Computed values

HSEsol predicts that a (110) slab of ordered CoGa0.5Al0.5 (~8 Å thick) has a DOS near EF (about ±0.2 eV) of 0.327 states/eV per atom.